Within HSE06+D3(BJ), Bi₂Ge₃O₉ (P6₃/m, hexagonal) is found to have a theoretical widest gap near the Fermi level of 4.505 eV and a theoretical gap between filled and empty levels of 4.505 eV.
Within PBEsol, a neutral zirconium-site vacancy (VZr) in Zr₄IrGa (I422, tetragonal) (24-atom host supercell, chemical potentials taken from the elemental phases) is found to have a defect formation energy of 3.16 eV.
Within r2SCAN, Rh₇Pt₅ (C2/m, monoclinic) is found to have an energy of formation of -0.02 eV per atom.
A neutral barium-site vacancy (VBa) in Ba₂SrB₂O₆ (C2/m, monoclinic) (33-site supercell) was studied in PBEsol, where its theoretical widest gap near the Fermi level equals 4.207 eV and its theoretical gap between filled and empty levels equals 0.000 eV.
Pd₃In (P6₃/mmc, hexagonal) was studied in r²SCAN+SOC, where its theoretical band gap equals 0.00 eV.
Within HSE06, the SrRuRhP₂(100) surface (I-4m2, tetragonal) (5.9 Å thin film) is found to have a theoretical band gap of 0.00 eV.
Within PBEsol, SrAg₂InGa (Imm2, orthorhombic) is found to have a volume of 22.8 Å³ per atom.
Sc₂CoIn (P4/mmm, tetragonal) was studied in LDA, where its density of states within about 0.2 eV of the Fermi level equals 0.697 states/eV per atom, its mean Fermi velocity equals 3.212 10⁵ m/s, its spin polarisation near the Fermi level equals -14.90 % and its largest spin moment on one atom equals 0.438 μB.
Within r2SCAN, the TiTaNb₂C₃(11-20) surface (R3m, rhombohedral) (7.8 Å thin film) is found to have a mean distance to the nearest neighbour of 2.076 Å, a distance between the film's outermost nuclei of 6.185 Å and a shortest distance between two atoms of 2.015 Å.
Aluminum-site lead (PbAl) in LiCd₂AlSe₄ (I-4, tetragonal) (1 of 5 replaced) was studied in r2SCAN, where its substitution energy equals 2.40 eV.
Within PET-MAD-S 1.6+D3(BJ) (machine-learned potential), the Li₂ZrO₃(100) surface (Cmmm, orthorhombic) (4.2 Å thin film) is found to have a surface energy of 1.02 J/m².
Within PET-OMat-S (machine-learned potential), a neutral zirconium-site vacancy (VZr) (site 2 of 2) in Zr₂TiMo₃N₆ (P312, trigonal) (36-atom host supercell, chemical potentials taken from the elemental phases) is found to have a defect formation energy of 2.52 eV.
Within r2SCAN, the CsVCl₆(110) surface (F-43m, cubic) (10.6 Å thin film) is found to have a theoretical band gap of 1.03 eV.
Within r2SCAN, neutral antisite germanium on the iodine sublattice (GeI) (site 1 of 2) in Sr₄GeTeI₂ (P2/m, monoclinic) (32-site supercell) (remark: doubtful: the moment doesn't fit the electron count, so bands are partly filled on this k-mesh) is found to have a net spin moment of the cell of 2 μB and a largest spin moment on one atom of 0.683 μB.
Neutral interstitial magnesium (Mgᵢ) in CaMg₆Y₂ (P-31m, trigonal) (54-site supercell) was studied in r²SCAN+rVV10, where its density of states within about 0.4 eV of the Fermi level equals 0.780 states/eV per atom.
Within PBEsol, BaPdLiZn (R3m) is found to have a density of states within about 0.4 eV of the Fermi level of 0.562 states/eV per atom.
Within PBEsol, a thin film exposing the (110) face of Ru₃Ir₂NiAl₂ (slab thickness of about 8 Å, indexed in the ordered cell, Al atoms nearest the surface replaced with Ti) is found to have a density of states within about 0.2 eV of the Fermi level of 0.888 states/eV per atom.
Within LDA, V6WMo (P4/mmm) is found to have a density of states within about 0.4 eV of the Fermi level of 1.392 states/eV per atom.
A neutral palladium-site vacancy (VPd) (13-fold site) in Pd₂Sn (P-62m, hexagonal) (27-site supercell) was studied in PBEsol, where its density of states within about 0.4 eV of the Fermi level equals 0.313 states/eV per atom.
Within MS1, aluminum-site arsenic (AsAl) (next to 2 Al and 10 Pt) in Pt₅Al₃ (Pbam, orthorhombic) (1 of 12 replaced) is found to have a density of states within about 0.4 eV of the Fermi level of 0.327 states/eV per atom.
A neutral silicon-site vacancy (VSi) (site 2 of 2) in MoSi₃C₄ (Pmm2, orthorhombic) (32-site supercell) was studied in r2SCAN, where its mean outward shift of the defect site's first shell of neighbours equals 0.210 Å and its largest shift of a host atom equals 0.284 Å.
Within r2SCAN, tellurium-site sulfur (STe) in PbCdSeTe (R3m, rhombohedral) (1 of 7 replaced) is found to have a lattice constant a of 4.439 Å, a lattice constant c of 23.13 Å, a mean distance from the doped site to its 3 nearest neighbours of 2.557 Å and a change in volume per atom of -1.849 %.
Within HSE06, the NiAs-type NbS(11-20) surface (8.1 Å thin film) (remark: doubtful: it includes the strain energy of another functional's geometry) is found to have a surface energy of 1.21 J/m².
Within PET-OMat-S (machine-learned potential), UPtIn (P-62m) (remark: doubtful: it relaxed to a cell whose proportions differ from the given one's by over 8%) is found to have a volume of 22.0 Å³ per atom.